{"compound": "aqueous conversion of [Zr(C6H5O)(OH)3(H2O)2] (distorted octahedral, singlet, ligand bound by 1 phenolic O) to [Zr(C6H5O)(OH)3(H2O)3] (pentagonal bipyramidal, singlet, ligand bound by 1 phenolic O)", "system": "balanced by liquid water; ligand, in any protonation state: phenolate", "method": "r²SCAN-D4/SMD//B3LYP-D4 with no outer waters", "remark": "not checked against measurements", "standard Gibbs energy change at 25 °C [kJ/mol]": 34.0}
{"compound": "a-InGaO (In:Ga = 3:1)", "system": "H atom (of a hydroxyl; nearest O at 1.000 and 1.73 Å; its O has Ga at 2.05 Å (which has 5 O), In at 2.20 Å (6 O), In at 2.47 Å (5 O)) at interstitial H (charge +1; as a hydroxyl; nearest metals Ga at 2.4 Å, In at 2.6 Å, In at 2.7 Å, In at 2.9 Å and In at 3.1 Å)", "method": "DFT-r2SCAN", "remark": "such values missed their lab check, which had only other elements; a learned potential made the glass", "quadrupole coupling C_Q of ²H [MHz]": 0.194, "field-gradient asymmetry η": 0.04}
{"compound": "a shorted capacitor of polar (Pca21) Hf0.5Zr0.5O2 (111) between Ir(111) electrodes", "system": "6 cation planes thick, ordered alloy, fcc Ir strained to fit the film, abrupt single-domain model, polarization counted from cubic fluorite, with 1/2 N added for each outermost cation at its top interface, at the bottom electrode", "method": "LDA on r²SCAN+rVV10 geometries", "remark": "the same calculation in r2SCAN+rVV10 missed its lab check; includes any change in the interface's bonding", "change in the electron barrier on polarization switching (pointing away from the electrode minus toward it) [eV]": -0.15}
{"compound": "cubic GaAs", "system": "O-B pair (OAs–BGa), charge +1, Cs symmetry, local vibrational mode: the 2nd highest of 4", "method": "DFT-r2SCAN", "remark": "the structure may be metastable in r2SCAN", "harmonic wavenumber [cm-1]": 520, "harmonic wavenumber (64-site cell, one k-point) [cm-1]": 526, "harmonic wavenumber (¹⁸O in place of ¹⁶O at the defect's O) [cm-1]": 518, "harmonic wavenumber (¹⁰B in place of ¹¹B at the defect's B) [cm-1]": 543}